Simulation summary

compound  space group  case  method  result
MgSi₄Sn₅Te₁₂  #149  H in an interstitial position (Hᵢ)  the study of a defect (r²SCAN+rVV10, against HSE06's band edges)  formation energy of the defect with the Fermi level at mid-gap, under growth conditions that favour it 1.05 eV
Cu₂GeI₄  #164  H in an interstitial position (Hᵢ)  the study of a defect (r²SCAN+rVV10, against HSE06's band edges)  formation energy of the defect with the Fermi level at mid-gap, under growth conditions that favour it 1.49 eV
AgLiSnTe₄Zn  #82  H in an interstitial position (Hᵢ)  the study of a defect (r²SCAN+rVV10, against HSE06's band edges)  formation energy of the defect with the Fermi level at mid-gap, under growth conditions that favour it 1.66 eV
K₂O₂Sn  #2  F at the O position (FO)  the study of a defect (r²SCAN, against HSE06's band edges, with one trapped carrier's self-interaction removed)  formation energy of the defect with the Fermi level at mid-gap, under growth conditions that favour it 1.03 eV
AlBe₂CuS₄  #82  Ni at the Cu position (NiCu)  the study of a defect (r²SCAN, against HSE06's band edges)  formation energy of the defect with the Fermi level at mid-gap, under growth conditions that favour it 0.42 eV
AlAsS₄Zn₄  #82  P at the S position (PS)  the study of a defect (r²SCAN, against HSE06's band edges)  formation energy of the defect with the Fermi level at mid-gap, under growth conditions that favour it 0.29 eV
CdHgTe₂  #84  Sb at the Te position (SbTe)  the study of a defect (r²SCAN+rVV10, against HSE06's band edges, with one trapped carrier's self-interaction removed)  formation energy of the defect with the Fermi level at mid-gap, under growth conditions that favour it 1.09 eV
CuHgITe  #33  H in an interstitial position (Hᵢ)  the study of a defect (r²SCAN+rVV10, against HSE06's band edges)  formation energy of the defect with the Fermi level at mid-gap, under growth conditions that favour it 1.64 eV
Ca₄In₇O₁₆Rh  #6  Cd at the In position (CdIn)  the study of a defect (r²SCAN, against HSE06's band edges, with one trapped carrier's self-interaction removed)  formation energy of the defect with the Fermi level at mid-gap, under growth conditions that favour it -0.01 eV
BGa₇N₈  #8  Fe at the Ga position (FeGa)  the study of a defect (r²SCAN, against HSE06's band edges)  formation energy of the defect with the Fermi level at mid-gap, under growth conditions that favour it 1.36 eV
HgS₄Zn₃  #31  P at the S position (PS)  the study of a defect (r²SCAN, against HSE06's band edges)  formation energy of the defect with the Fermi level at mid-gap, under growth conditions that favour it 1.35 eV
Ge₃O₈Ti  #14  Cu in an interstitial position (Cuᵢ)  the study of a defect (r²SCAN, against HSE06's band edges, with one trapped carrier's self-interaction removed)  formation energy of the defect with the Fermi level at mid-gap, under growth conditions that favour it 2.19 eV; mid-gap formation enthalpy ΔH_f of the Cu interstitial (Δμ_Cu = 0 relative to the element) 2.19 eV
Mg₄O₃₂PbSn₃Te₂Zn₁₄  #5  Li at the Zn position (LiZn)  the study of a defect (r²SCAN, against HSE06's band edges, with one trapped carrier's self-interaction removed)  formation energy of the defect with the Fermi level at mid-gap, under growth conditions that favour it 0.62 eV
BrLiMgTe  #29  Se at the Br position (SeBr)  the study of a defect (r²SCAN+rVV10, against HSE06's band edges, with one trapped carrier's self-interaction removed)  formation energy of the defect with the Fermi level at mid-gap, under growth conditions that favour it 0.28 eV
KNaTe  #62  Sb at the Te position (SbTe)  the study of a defect (r²SCAN+rVV10, against HSE06's band edges)  formation energy of the defect with the Fermi level at mid-gap, under growth conditions that favour it 0.72 eV
LiBaCuSiTe4  I-4  interstitial H  the study of a defect (r²SCAN, against HSE06's band edges)  formation energy of the defect with the Fermi level at mid-gap, under growth conditions that favour it 1.62 eV
AlCdP₃Si  #4  Ag at the Cd position (AgCd)  the study of a defect (r²SCAN+rVV10, against HSE06's band edges, with one trapped carrier's self-interaction removed)  formation energy of the defect with the Fermi level at mid-gap, under growth conditions that favour it 0.24 eV
Ca₂Li₂MgSn₂Te₆  #160  H in an interstitial position (Hᵢ)  the study of a defect (r²SCAN, against HSE06's band edges)  formation energy of the defect with the Fermi level at mid-gap, under growth conditions that favour it 1.53 eV
Al₆Mg₄O₁₂S  #217  S-site vacancy (VS)  the study of a defect (r²SCAN, against HSE06's band edges)  formation energy of the defect with the Fermi level at mid-gap, under growth conditions that favour it 1.48 eV
scandia  #167  F in an interstitial position (Fᵢ)  the study of a defect (r²SCAN, against HSE06's band edges)  formation energy of the defect with the Fermi level at mid-gap, under growth conditions that favour it 1.57 eV; mid-gap formation enthalpy ΔH_f of the F interstitial (Δμ_F = 0 relative to the element) -1.66 eV
Ba₂IrNbO₆  #225  K at the Ba position (KBa)  the study of a defect (r²SCAN, against HSE06's band edges)  formation energy of the defect with the Fermi level at mid-gap, under growth conditions that favour it -0.75 eV
HfI₆In₂  #14  Te at the I position (TeI)  the study of a defect (r²SCAN+rVV10, against HSE06's band edges, with one trapped carrier's self-interaction removed)  formation energy of the defect with the Fermi level at mid-gap, under growth conditions that favour it 0.63 eV
Al₂AsSb  #25  H in an interstitial position (Hᵢ)  the study of a defect (r²SCAN+rVV10, against HSE06's band edges)  formation energy of the defect with the Fermi level at mid-gap, under growth conditions that favour it 1.25 eV
GaNdO₄Sr  #14  Si at the Ga position (SiGa)  the study of a defect (r²SCAN, against HSE06's band edges, with one trapped carrier's self-interaction removed)  formation energy of the defect with the Fermi level at mid-gap, under growth conditions that favour it -0.05 eV